Within HSE06 ΔSCF, an O atom (bonded to 1 Ga at 1.85 Å and 2 Al at 1.85 to 1.89 Å; 2.9 Å from the defect's centre; 0.9 Å into the amorphous Al2O3 from the interface at the Ga face (0001) of Al0.25Ga0.75N) at an N vacancy with added F (charge +2; 1.4 Å into the Al0.25Ga0.75N from the interface at the Ga face (0001) of Al0.25Ga0.75N) in a stack of Al2O3 on Al0.25Ga0.75N(0001) (remark: atoms' shifts narrowly missed their lab check; one small model of the interface; the glass has partly ordered) is found to have an O 1s binding energy shift relative to the average inside the defect-free amorphous Al2O3 of 1.35 eV.
Within rev-vdW-DF2, SiH2CH3 adsorbed on Si-terminated PtSi(011) (axes b < a < c) precovered with 3.8 CH3 per nm² (lateral cell area: 1.58 nm²) is found to have a net charge of the adsorbed species by Bader analysis of 0.12 e, an adsorption-induced work function shift Δφ of -0.03 eV and a harmonic ν_max of the adsorbate of 3021 cm-1.
Within HSE06 + transition-state theory with a kT/h prefactor, a Si dangling bond back-bonded to three Si atoms near the HfSiO4/Si(001) interface (0.6 Å into the Si from interface 1, the upper (001) face of Si against HfSiO4, total charge +1, reaction: Si-H + H on an anion → bare Si + H2) (remark: one path at one site in one model; the H2 is bound to the site; the reactants have a lower arrangement; this method missed its lab check) is found to have a lg(kf/s⁻¹), ZPE-corrected, at 125 °C of 6.2 and a lg(kf/s⁻¹), ZPE-corrected, at 400 °C of 9.1.
A defect pair of a Mg atom occupying a Si lattice site and interstitial C in 4H-SiC (space group #186) (4H polytype, charge -1, Cs symmetry, local vibrational mode: the only one, mainly a stretch of C-C) was studied in PBEsol at r2SCAN's lattice, where its harmonic frequency equals 1767 cm-1.
A defect pair of a Zn atom occupying an Al lattice site and an Al vacancy in sapphire (Al2O3) (charge -2, spin 1, about C1 symmetry, nucleus: Al with 6 O at 1.83 to 1.96 Å, 4.66 Å from the atom with the most spin) was studied in HSE (remark: the isotropic part lacks core polarization), where its ²⁷Al Fermi contact coupling A_iso equals -10.2 MHz and its ²⁷Al anisotropic hyperfine constant b (A∥ = a + 2b) equals 0.66 MHz.
the aqueous cleavage of the Ge-O bond of Ge(GeH3)3-OH (a cluster model of germanium) by water (in neat water with 3 additional explicit waters, associative route) was studied in ωB97M-V/C-PCM//B3LYP-D4 (remark: this method missed its lab check), where its G(reactant complex) − G(separated reactants) at 25 °C equals 16.8 kJ mol⁻¹, its Gibbs free energy of the intermediate (adduct) relative to the separated reactants at 25 °C equals 113.4 kJ mol⁻¹ and its relative free energy of the product complex (PC) at 25 °C, with the sum of the isolated reactants set to zero equals 18.4 kJ mol⁻¹.
A Tc atom occupying a Ti lattice site in tetragonal SrTiO3 (charge 0, spin 3/2, about C1 symmetry, nucleus: O with 2 Ti at 1.90 to 2.01 Å and 2 Sr at 2.67 to 2.70 Å, 4.3 Å from the atom with the most spin, mean of 4 alike) was studied in HSE (remark: some of the distortion may be the host's own), where its ¹⁷O hyperfine coupling (Axx + Ayy + Azz)/3 equals -0.18 MHz, its electron–nuclear dipolar coupling constant T for ¹⁷O (A∥ = A_iso + 2T) equals -0.33 MHz, its eQV_zz/h at the ¹⁷O nucleus equals -1.09 MHz, its electric field gradient asymmetry parameter equals 0.09, its local spin population from Voronoi analysis equals 0.004 electrons and its p contribution to the site's PAW-sphere spin magnetisation equals 0.003 electrons.
Within LC-ωPBE-D3(BJ)/SMD//B3LYP-D4, the transformation of ZrF3(OSi(OH)3) into Si(OH)4 and ZrF3(OH) by reaction with H2O under aqueous conditions (1 M in pure H2O, no dissociation, no explicit solvent waters) (remark: checked against only a few measurements) is found to have a Gibbs free energy of reaction at 25 °C of 4.9 kJ mol⁻¹.
Within HSE06 on r2SCAN geometries, an O atom (bonded to 4 Zn; 3.23 Å from the defect) at an O vacancy (charge 0; the missing O was bonded to 2 In and 2 Zn; nearest metals In at 1.7 Å, Zn at 1.7 Å, In at 2.4 Å, Zn at 2.7 Å and Zn at 3.1 Å) in amorphous In-Ga-Zn oxide (In:Ga:Zn = 5:1:6) (remark: such values missed their lab check; a learned potential made the glass) is found to have an oxygen-17 quadrupolar coupling C_Q of 2.40 MHz.
The recoil ejection of I from the surface of Si(100)-(2×1), with one H on each dimer atom, then modified (H replaced by I: 0.8 per nm²) (kick along the outward normal to the I atom, which has 1 I-Si bond to the surface and is outermost, 1.18 nm² cell at 0 K) was studied in r2SCAN molecular dynamics (remark: this method missed its lab check on differences between elements' cohesive energies), where its minimum recoil energy for ejection equals 4.14 eV and its threshold recoil energy normalized to the frozen-atom removal energy equals 1.35.
A Mo atom (in F5Mo; bonded to 5 F, and to O of the surface) of reacted MoF6 (split into F5MoO (with O from the slab, on La) and F (on La)) on bare hexagonal La2O3(0001) (coverage 0.83 per nm²) was studied in PBEsol ΔSCF on r2SCAN+rVV10 geometries (remark: its lab check passed, but had no case like this; its calibration, in a metal, may not carry over; other products may be lower; a little less sure, as it converged slowly; functionals disagree widely; less sure for a transition metal in a compound), where its BE(Mo 3d5/2) relative to E_vac of the surface prior to adsorption (single-line experimental calibration) equals 237.52 eV.
A Ga atom (bonded to 4 O at 1.82 to 1.85 Å) in gallium zinc oxide (amorphous, 5 Ga per 1 Zn) (non-defective cell, melt-quench realization 4) was studied in HSE06 on r2SCAN geometries (remark: such values missed their lab check; a learned potential made the glass; the sign means little, as η is near 1), where its quadrupole interaction constant C_Q of the ⁷¹Ga nucleus equals 7.3 MHz.
A Zn atom (bonded to 4 O; 2.27 Å from the defect) at an O vacancy holding two H (charge 0; as two H on metals; the missing O was bonded to 2 Ga and 1 Zn; nearest metals Ga at 1.8 Å, Ga at 1.9 Å, Zn at 2.4 Å, Zn at 2.6 Å and Ga at 3.4 Å) in gallium zinc oxide (amorphous, 1 Ga per 1 Zn) was studied in r²SCAN (remark: such values missed their lab check; a learned potential made the glass; includes a lasting rearrangement of the glass; the sign means little, as η is near 1), where its C_Q(⁶⁷Zn) equals -17.8 MHz and its quadrupolar asymmetry parameter ηQ equals 0.98.
the reaction Co(CO)3(NO)* → Co(CO)2(NO)* + CO* on Co/Si-terminated CoSi(100) precovered with 5.1 CH3 per nm² (1.17 nm² cell) was studied in RPBE//rev-vdW-DF2 (remark: the surface itself rearranges; the layer rearranges into a higher form than its reference, and a lower one may exist; an adsorbed state may be short-lived; the barrier may be too high, as the path starts above the reactants' lowest state; the reactant is unbound in this method, so this means little), where its activation energy from the adsorbed reactant equals 0.78 eV.
the first transition state in the aqueous cleavage of the Si-Ge bond of Si(OH)3-Ge(GeH3)3 (a cluster model of SiGe) by OH⁻ (3 further explicit waters, etchant at 1 mol/L, associative path; at this point: Si-O forms) was studied in B3LYP-D4/C-PCM, where its Si-Ge bond distance (bond to the leaving group) equals 2.390 Å, its imag. freq. (abs. value) equals 188 cm-1, its forming Si–O bond distance equals 2.358 Å and its angle θ between the incipient bond and the bond to the leaving group (LG) equals 83 deg.
Within transition-state theory on r2SCAN+rVV10, the reaction S-H* + InMe3 → S-InMe2* + CH4 (first ligand exchange) on SH/H-terminated Ge(100)-(2×1), one of each per dimer, with all SH groups on the same side of the dimer row (lateral cell area of 1.28 nm²) (remark: this method missed its lab check on barriers) is found to have a log rate (base 10, s⁻¹ per free site) with the gas at 1 Torr as the initial state, at 100 °C of 1.1, a log rate (base 10, s⁻¹ per free site) with the gas at 1 Torr as the initial state, at 200 °C of 0.7, a log rate (base 10, s⁻¹ per free site) with the gas at 1 Torr as the initial state, at 300 °C of 0.5, a log rate (base 10, s⁻¹ per free site) with the gas at 1 Torr as the initial state, at 400 °C of 0.4, a log10 k (s⁻¹) for barrier crossing from the adsorbed state, 100 °C of 5.3 and a log10 k (s⁻¹) for barrier crossing from the adsorbed state, 200 °C of 6.8.